Calculated properties

crystal & case & functional & remark & interfacial O–Al contact density (O in the film, Al in the electrode) [per nm²] & minimum distance between O in the film and Al in the electrode [angstrom] & mean contact distance d(O_film–Al_electrode) [angstrom] & interfacial O–Ru contact density (O in the film, Ru in the electrode) [per nm²] & minimum distance between O in the film and Ru in the electrode [angstrom] & mean contact distance d(O_film–Ru_electrode) [angstrom] \\
\hline
shorted capacitor of tetragonal (P42/nmc) HfO2 (100) between RuAl(110) electrodes & 8 cation planes thick, clamped to the polar phase's lattice, pseudocubic indices, fourfold axis in the plane along the polar phase's long axis, CsCl-type RuAl strained to fit the film, abrupt single-domain model, at the narrower of its two interfaces & r2SCAN+rVV10 & not checked against measurements; the film's middle turned polar; the film reconstructed here & 8.9 & 1.81 & 1.90 & 8.9 & 2.17 & 2.25 \\